First-principles data

r2SCAN gives Sr$_3$Pd$_4$As$_4$ in Immm, no. 71 a Drude plasma frequency of 3.39 eV, an rms band velocity at the Fermi level of 4.30 ×10⁵ m/s, a ρ$_0$ × λ of 19.6 ×10⁻¹⁶ Ω m², a minimum plasma frequency of 2.79 eV, a maximum plasma frequency of 4.00 eV and an electrical resistivity times electron mean free path (ρ·λ) for transport along the best axis of 15.4 ×10⁻¹⁶ Ω m². r²SCAN+U gives AgMgCrF$_6$ in P$\bar{3}$1c, no. 163 a calculated direct gap E$_g$^dir of 3.32 eV. r2SCAN gives Sc$_2$Mg in Cmcm, no. 63 a volume dependence of the magnetic moment, ∂ln m/∂ln V of 0.66 and a K of 51.6 GPa. r2SCAN gives monoclinic CaSiF6·2H2O in P2_1/c a bulk modulus B$_0$ of 44 GPa. r²SCAN+U gives monoclinic CoFeGe2O6 in C2/c a number of electrons in occupied 4p states per Ge atom of 1.0, an occupied Ge 4p band center relative to the valence band maximum of -6.52 eV, a number of electrons in occupied 2p states per O atom of 5.1 and an occupied O 2p band center relative to the valence band maximum of -4.89 eV. HSE06 gives KIO$_2$F$_2$ in Pca2$_1$, no. 29 a calculated direct gap E$_g$^dir of 5.72 eV, a calculated E$_{gap}$ with SO coupling of 5.46 eV and a calculated minimum vertical band gap in the presence of SOC of 5.49 eV. r2SCAN gives HfOSe in P2$_1$3, no. 198 a d$_{NN}$(Hf–O) of 2.10 Å and a d$_{NN}$(Hf–Se) of 2.65 Å. r2SCAN predicts that ScPd$_5$Al$_4$ in P4/mmm, no. 123 has an EFG V$_{zz}$ (Sc) of -2.32 ×10²¹ V/m², a Sc quadrupolar asymmetry parameter η$_Q$ of 0.00, a Sc quadrupolar coupling constant C$_Q$ (absolute value) of 12.3 MHz and a frequency of the uppermost Sc NQR line of 2.64 MHz. r2SCAN predicts that SrZn2 in P6/mmm has a Sr 4d contribution to N(E$_F$) in states per eV per Sr atom of 0.98 and a Zn 3d contribution to N(E$_F$) in states per eV per Zn atom of 0.006. r2SCAN gives Ca$_2$FeGe$_2$ in C2/m, no. 12 a Drude plasma frequency of 0.68 eV, an rms band velocity at the Fermi level of 1.63 ×10⁵ m/s, a ρ$_0$ × λ of 184 ×10⁻¹⁶ Ω m², a minimum plasma frequency of 0.56 eV, a maximum plasma frequency of 0.78 eV and an electrical resistivity times electron mean free path (ρ·λ) for transport along the best axis of 136 ×10⁻¹⁶ Ω m². r²SCAN+rVV10 predicts that EuRuB in P4/nmm, no. 129 has an EFG V$_{zz}$ (Eu) of -10.8 ×10²¹ V/m², a Eu quadrupolar asymmetry parameter η$_Q$ of 0.00, a Eu quadrupolar coupling constant C$_Q$ (absolute value) of 236 MHz, a frequency of the uppermost Eu NQR line of 70.7 MHz, an EFG V$_{zz}$ (Ru) of 17.1 ×10²¹ V/m² and a Ru quadrupolar asymmetry parameter η$_Q$ of 0.00. r²SCAN+U shifted to the HSE06 gap predicts that BaZnNiF$_7$ in P2$_1$/c, no. 14 has a RI at 589 nm (along b) of 1.63, an index of refraction at 6° to the a-axis for a wavelength of 589 nm of 1.67 and a refractive index at 589 nm for light polarized nearly perpendicular to the ab plane of 1.79. r2SCAN predicts that La2ZnGe2 in C2/m has an atomic volume of 24.9 A^3/atom. r2SCAN gives La$_3$ZnAl in Cmcm, no. 63 a μ$_{0M}$ of 0.092 T and a spin polarization at E$_F$ of 35 %. r2SCAN gives Y$_2$Rh$_5$InB$_2$ in P4/mbm, no. 127 a colour parameter L* of 75, an a* of 0.00, a b* of 4 and a chroma in the CIE L*a*b* colour space of 4. r²SCAN+rVV10 gives CaLa3Bi2 in P-4m2 (remark: metallic, and in good metals electrons carry most of the heat) a B/G ratio of 1.73, a speed of sound (longitudinal) of 3.46 km/s, a shear-wave speed c$_s$ of 1.98 km/s, a v$_m$ of 2.20 km/s, a T$_D$ of 202 K and a minimal lattice thermal conductivity (k$_{min}$) of 0.39 W m⁻¹ K⁻¹.